Computed values

[r2SCAN meta-GGA] HfSc₂As₂Te (space group P6₃/mmc, no. 194): magnetic moment = 0.00 μB/atom
[r²SCAN+D4] ScBi₂LuO₆ (space group R3, no. 146): magnetic moment = 0.00 μB/atom
[DFT (PBEsol)] RuYSi (space group Pnma, no. 62): magnetic moment = 0.00 μB/atom
[r2SCAN meta-GGA] Cu₂Tl₃Se₃ (space group P4mm, no. 99): magnetic moment = 0.00 μB/atom
[r2SCAN meta-GGA] ReLiN₂ (space group P6₃/mmc, no. 194): magnetic moment = 0.00 μB/atom
[r2SCAN meta-GGA] BaPd2As2 (space group P4/mmm): magnetic moment = 0.00 μB/atom
[r²SCAN+rVV10] double perovskite InNaCs₂Cl₆: magnetic moment = 0.00 μB/atom
[rev-vdW-DF2] NH₄OF₅ (space group Fmm2, no. 42): magnetic moment = 0.00 μB/atom
[r²SCAN+rVV10] HfScTe₄I (space group Pmm2, no. 25): magnetic moment = 0.00 μB/atom
[r2SCAN meta-GGA] Ni₂MgCe₂ (space group P4/mbm, no. 127) (remark: the magnetic order is undecided): magnetic moment = 0.23 μB/atom
[HSE06 hybrid DFT] PdSiS₃ (space group Pmma, no. 51): magnetic moment = 0.00 μB/atom
[DFT (PBE)] TlGeCl₃ (space group R3̄, no. 148): magnetic moment = 0.00 μB/atom